Calculated properties

At the r2SCAN+rVV10 shifted to the HSE06 gap level, Cs2PaCl6 (cesium hexachloroprotactinate(IV)) [Fm-3m] shows a long-wavelength refractive index of 1.68, a high-frequency dielectric constant of 2.82, an optical constant n at 589 nm of 1.70, an Abbe no. of 49, a photon energy hν at the 1 per micron onset of direct absorption of 4.54 eV and a computed energy difference ΔE (absorption onset minus band gap) of 1.13 eV. According to r2SCAN+rVV10, Ag2ScAlSe4 [Pmn21] has an elastic stiffness constant C44 of 10.5 GPa, an elastic stiffness constant C55 of 7.5 GPa and an elastic stiffness constant C66 of 6.5 GPa.